First-principles data

When orthorhombic CaMg4Pd intermetallic (space group Pmma) is calculated with r2SCAN, the minimum magnesium–palladium bond distance d_min is 2.67 Å and the minimum calcium–palladium bond distance d_min is 3.02 Å.
When cubic Sr2BiSbO6 (space group Pn-3) is calculated with r2SCAN, the minimum antimony–oxygen bond distance d_min is 1.99 Å, the minimum bismuth–oxygen bond distance d_min is 2.31 Å and the minimum strontium–oxygen bond distance d_min is 2.52 Å.
When trigonal lithium lead chromium chloride LiPbCrCl6 (space group P-31c) is calculated with r2SCAN+U, the minimum chromium–chlorine bond distance d_min is 2.37 Å, the minimum lithium–chlorine bond distance d_min is 2.53 Å and the minimum lead–chlorine bond distance d_min is 2.90 Å.
When triclinic C18H26N6O10 (space group P-1) is calculated with r2SCAN+rVV10, the minimum hydrogen–oxygen bond distance d_min is 0.98 Å, the minimum hydrogen–nitrogen bond distance d_min is 1.04 Å, the minimum carbon–hydrogen bond distance d_min is 1.07 Å, the minimum carbon–oxygen bond distance d_min is 1.24 Å, the minimum N–N interatomic distance is 1.32 Å and the minimum carbon–nitrogen bond distance d_min is 1.35 Å.
We ran r2SCAN+rVV10 on monoclinic C7H11N3O4 (space group P2_1) and found that its minimum hydrogen–oxygen bond distance d_min is 0.98 Å, its minimum carbon–hydrogen bond distance d_min is 1.09 Å, its minimum N–N interatomic distance is 1.14 Å and its minimum carbon–oxygen bond distance d_min is 1.21 Å.
When monoclinic C4H4N6S2 (space group C2/c) is calculated with r2SCAN+rVV10, the minimum hydrogen–nitrogen bond distance d_min is 1.05 Å, the minimum carbon–hydrogen bond distance d_min is 1.08 Å, the minimum carbon–nitrogen bond distance d_min is 1.33 Å and the minimum carbon–sulfur bond distance d_min is 1.75 Å.
We ran r2SCAN on orthorhombic ytterbium iridium silicide YbIrSi (space group Pnma) and found that its minimum iridium–silicon bond distance d_min is 2.45 Å and its minimum ytterbium–silicon bond distance d_min is 2.92 Å.
When monoclinic C13H14Cl2N4OZn (space group P2/c) is calculated with r2SCAN+rVV10, the minimum zinc–chlorine bond distance d_min is 2.24 Å.
We ran r2SCAN on orthorhombic Zn6InGa6 intermetallic (space group Immm) and found that its minimum Ga–Ga interatomic distance is 2.63 Å, its minimum Zn–Zn interatomic distance is 2.63 Å, its minimum zinc–gallium bond distance d_min is 2.71 Å and its minimum indium–gallium bond distance d_min is 3.06 Å.
When monoclinic Ga3Al8 intermetallic (space group C2/m) is calculated with r2SCAN, the minimum Al–Al interatomic distance is 2.80 Å and the minimum gallium–aluminum bond distance d_min is 2.80 Å.
We ran r2SCAN on orthorhombic Mn3Fe5 intermetallic (space group Pmm2) and found that its minimum Fe–Fe interatomic distance is 2.44 Å and its minimum Mn–Mn interatomic distance is 2.50 Å.
When trigonal barium platinum titanium oxide Ba4PtTi3O12 (space group P3m1) is calculated with r2SCAN, the minimum titanium–oxygen bond distance d_min is 1.91 Å, the minimum platinum–oxygen bond distance d_min is 1.99 Å and the minimum barium–oxygen bond distance d_min is 2.73 Å.
We ran r2SCAN on monoclinic potassium lithium rhenium oxide K4LiReO6 (space group C2/m) and found that its minimum rhenium–oxygen bond distance d_min is 1.86 Å, its minimum lithium–oxygen bond distance d_min is 2.15 Å and its minimum potassium–oxygen bond distance d_min is 2.55 Å.
When RaCeO3 (space group Imma) is calculated with r2SCAN, the minimum cerium–oxygen bond distance d_min is 2.25 Å and the minimum radium–oxygen bond distance d_min is 2.82 Å.
We ran r2SCAN+rVV10 on monoclinic bismuth tin selenide BiSn3Se6 (space group P2_1/m) and found that its minimum tin–selenium bond distance d_min is 2.69 Å and its minimum bismuth–selenium bond distance d_min is 2.81 Å.
When monoclinic cadmium vanadium bromide CdVBr4 (space group C2/m) is calculated with r2SCAN+U+rVV10, the minimum vanadium–bromine bond distance d_min is 2.66 Å and the minimum cadmium–bromine bond distance d_min is 2.76 Å.